Simulation summary

formula & symmetry & method & bulk modulus [GPa] & measured \\
\hline
Ti-Rh-Zn compound TiRhZn & P-3m1 & PBEsol & 175 & - \\
Hf-Ru-Zn compound Hf2RuZn & Fm-3m & HSE06 & 161 & - \\
V4InGa & C2/m & PET-OMat-S (machine-learned potential) & 137 & - \\
Nb6TeSe & Pm-3 & HSE12s+SOC & 177 & - \\
SrScPd2Al & I-4m2 & PBEsol & 78 & - \\
C15 ZrCr2 & Fd-3m & PBEsol & 194 & bulk modulus 162 GPa (C15) \\
B5N4As & Imm2 & PET-OMat-S (machine-learned potential) & 281 & - \\
In5NP3As & Imm2 & GFN1-xTB (tight binding) & 64 & - \\